Calculated properties

r2SCAN predicts that Ti3InN [Pm-3m] (+4.5% uniaxial strain parallel to [001]) (remark: without LO-TO splitting) has a highest optical phonon frequency at Γ of 614 1/cm.